DFT results

Task: estimate the HSE06 on r2SCAN geometries result for a Zn atom (bonded to 3 O; 3.89 Å from the defect) at an O vacancy (charge 0; the missing O was bonded to 1 Ga and 3 Zn; nearest metals Zn at 1.6 Å, Zn at 1.7 Å, Ga at 1.8 Å, Zn at 2.3 Å and Zn at 3.5 Å) in amorphous Ga-Zn-O with Ga:Zn = 1:2 (remark: such values missed their lab check; a learned potential made the glass).
Answer: C_Q (e²qQ/h) of ⁶⁷Zn 47.1 MHz

Task: estimate the r2SCAN result for hafnium (space group No. 194) (in shear on (10-10) along [-12-10], other stresses relaxed).
Answer: E_strain at shear strain γ = 12.2% 54.6 meV atom⁻¹ and E_strain at shear strain γ = 14% 65.9 meV atom⁻¹

Q: What does DD-PBE0 on HSE06 geometries give for Fe_Ga–Ca_Ga in beta-gallium oxide (space group No. 12) (charge +1, spin 3/2, on the Ga site with 6 O at a mean 2.00 Å and the Ga site with 6 O at a mean 2.00 Å, about C1 symmetry, nucleus: O with 1 Fe at 1.91 Å and 3 Ga at 1.91 to 2.25 Å, 1.91 Å from the atom with the most spin) (remark: the ground state is unsure)?
A: The isotropic hyperfine parameter a for ¹⁷O is -1.81 MHz, the ¹⁷O anisotropic HFCC A_aniso (A∥ = A_iso + 2A_aniso) is 5.99 MHz, the eQV_zz/h at the ¹⁷O nucleus is -6.06 MHz and the Voronoi atomic spin population ρ is -0.092 electrons.

Q: What does harmonic transition-state theory on optB88-vdW//rev-vdW-DF2 give for the step HCOOH* → CHOH* + O* on hfac-precovered Rh(111) (1.3 hfac/nm²) (1.57 nm² cell, hfac: hexafluoroacetylacetonate) (remark: the same calculation in rev-vdW-DF2 missed its lab check on clean surfaces' barriers; the barrier may be too high, as the path starts above the reactants' lowest state)?
A: The base-10 logarithm of the forward reaction rate constant in s⁻¹ at 200 °C is 1.4, the base-10 logarithm of the forward reaction rate constant in s⁻¹ at 300 °C is 3.3, the base-10 logarithm of the forward reaction rate constant in s⁻¹ at 400 °C is 4.6 and the log₁₀(k_−1/s⁻¹), reverse step, per site with θ = 1 for each reacting adsorbate, T = 300 °C is 5.9.

Q: What does r2SCAN give for an O atom (bonded to 4 Zn; 3.69 Å from the defect) at an O vacancy (charge 0; the missing O was bonded to 1 Ga and 3 Zn; nearest metals Zn at 1.5 Å, Ga at 1.6 Å, Zn at 2.0 Å, Zn at 2.7 Å and Zn at 3.5 Å) in a-In–Ga–Zn–O with cation ratio In:Ga:Zn = 1:3:6 (remark: not checked against measurements; a learned potential made the glass; with the core hole its sign may differ)?
A: The ΔE_B(O 1s, initial state) with respect to the pristine-film O average is 0.03 eV and the initial-state oxygen 1s core-electron binding energy minus that of the same atom without the defect is -0.19 eV.

Task: estimate the PBEsol ΔSCF on HSE06 geometries result for a C atom (bonded to 1 H at 1.10 Å and 3 Si at 1.86 to 1.87 Å; bonded to the added H; 1.0 Å into the 4H-SiC from the interface at the Si face (0001) of 4H-SiC) at a Si vacancy with added 2 H (charge 0; 3.0 Å into the 4H-SiC from the interface at the Si face (0001) of 4H-SiC) in a stack of SiO2/4H-SiC stack with (0001) and (000-1) interfaces (remark: atoms' shifts narrowly missed their lab check; one small model of the interface).
Answer: ΔBE(C 1s) vs. the interior average of defect-free 4H-SiC 0.22 eV, C 1s binding energy shift due to initial-state effects, relative to the line averaged over the 4H-SiC interior before the defect is introduced -0.20 eV and core-hole screening component of the carbon 1s XPS shift from the mean peak position inside the 4H-SiC without the defect 0.42 eV

Q: What does r2SCAN molecular dynamics give for one impact of a neutral 25 eV Ar atom on unterminated amorphous Al2O3 (incident along the normal, aimed at a point 0.1 Å from the highest Al atom, on a line that passes 0.10 Å from Al 0.5 Å below the top and 1.69 Å from O at the top, slab at 0 K, depths below the host's highest atom, negative above it) (remark: one trajectory, not a mean; a learned potential made the glass)?
A: The projectile depth position (t = 56 fs) is -0.84 Å, the projectile depth position (t = 81.4 fs) is -1.21 Å, the projectile depth position (t = 106.4 fs) is -1.60 Å and the projectile depth position (t = 131.2 fs) is -1.98 Å.

Q: What does RPBE//rev-vdW-DF2 give for Pt(CO)* → Pt* + CO* on the Pt(111) surface (remark: this method puts whole depositions too far uphill)?
A: The reaction energy relative to isolated adsorbed species, without coadsorbate interactions is 0.54 eV.

Q: What does PBE0-D3(BJ)//ωB97X-D3(BJ) give for an intermediate of the gas-phase protolysis Ir(hfac)(CO)2 + HI → IrI(CO)2 + Hhfac (singlet, whose only reacting bonds are the old Ir-O and the new Ir-I; Hhfac: hexafluoroacetylacetone (enol), hfac: hexafluoroacetylacetonate) (remark: not checked against measurements)?
A: The ΔH(298 K) relative to separated reactants is -70.2 kJ mol⁻¹.

Task: estimate the r2SCAN result for K diffusing by the vacancy mechanism in RuTi (space group No. 221) (on Ru's site, paired with a vacancy of Ru, rich limits set by the pure elements or spontaneous vacancies, ignoring other compounds) (remark: this method missed its lab check; diffusion in real samples may be far faster).
Answer: activation energy for diffusion including vacancy formation in the ruthenium-rich limit 6.42 eV and activation energy for diffusion including vacancy formation in the titanium-rich limit 4.73 eV

Q: What does r2SCAN-D4/SMD//B3LYP-D4 with no outer waters give for the aqueous conversion of [Bi(C2H3N3)2(H2O)6]³⁺ (square antiprismatic, singlet, ligand bound by 2 ring N, protonated at ring N ×2) to [Bi(C2H3N3)2(H2O)7]³⁺ (capped square antiprismatic, singlet, ligand bound by 2 ring N, protonated at ring N ×2) (balanced by liquid water; ligand, in any protonation state: 1,2,4-triazole) (remark: not checked against measurements)?
A: The standard Gibbs energy change (ΔG°, 25 °C) is 5.9 kJ mol⁻¹.

Task: estimate the rev-vdW-DF2 result for a 6-atom Nb cluster on monolayer WS2 (lowest form found, unreacted with the surface) (remark: the same calculation in r2SCAN+rVV10 missed its lab check; the intact adatom is only metastable).
Answer: energy released per atom when isolated adatoms aggregate into the cluster (positive if exothermic) 2.72 eV and energy to remove one atom from the cluster as an isolated adatom 3.75 eV

Q: What does LDA on r2SCAN+rVV10 geometries give for a shorted MFM stack of RuAl(110)/o-Hf0.5Zr0.5O2(001) (Pca21)/RuAl(110) (8 cation planes thick, ordered alloy, CsCl-type RuAl strained to fit the film, abrupt single-domain model, polarization counted from cubic fluorite, with 1 O removed for each outermost cation at its top interface) (remark: not checked against measurements; a band edge may be pinned at the Fermi level; such voltages were far off in lab checks, mostly with the wrong sign)?
A: The built-in potential at zero displacement field (top minus bottom electron barrier) is -0.64 V.

Task: estimate the r2SCAN result for an O atom (bonded to 1 Ga and 3 Zn; 1.71 Å from the defect) at an O vacancy holding two H (charge +2; as one H on metal and a hydroxyl; the missing O was bonded to 4 Zn; nearest metals Zn at 1.9 Å, Zn at 2.0 Å, Zn at 2.4 Å, Zn at 2.7 Å and Zn at 3.5 Å) in amorphous Ga-Zn-O with Ga:Zn = 1:5 (remark: such values missed their lab check; a learned potential made the glass).
Answer: ¹⁷O quadrupolar coupling constant C_Q -3.37 MHz and electric field gradient asymmetry parameter 0.46

Q: What does HSE06 on r2SCAN geometries give for Ce-substituted rutile GeO2 (P42/mnm) ([Ce] = 2.2×10²¹ cm⁻³, 6.25% of Ge sites) (periodic array of neutral dopants, at the undoped r2SCAN lattice, site symmetry mmm, no spin-orbit coupling) (remark: not checked against measurements; another form is close in energy, and other methods may prefer it)?
A: The mean energy of the Ce f level in the conduction band (above the valence band edge) is 4.86 eV, the bottom of the Ce f level in the conduction band (above the valence band edge) is 4.57 eV, the top of the Ce f level in the conduction band (above the valence band edge) is 5.37 eV, the filling of the Ce f level in the conduction band is 0.0 % and the share on Ce of the Ce f level in the conduction band is 90 %.

Task: estimate the r2SCAN+rVV10 result for the etch step HF(g) → F (on 1 Zr) + H (on 1 O), with the surface's Zr-O formed, and Zr-O parted (HF splitting its H-F bond, starting over Zr and O) on ZrO2(001) (monoclinic, clean surface) (1.07 nm² cell) (remark: the surface is metastable, as it has a lower form).
Answer: highest occupied level of the slab relative to the vacuum level before reaction -7.34 eV, pre-reaction lowest unoccupied energy level of the slab with respect to vacuum -3.37 eV and Δμ_z per cell (surface with adsorbed products − initial surface, z pointing out of the surface) -0.16 e Å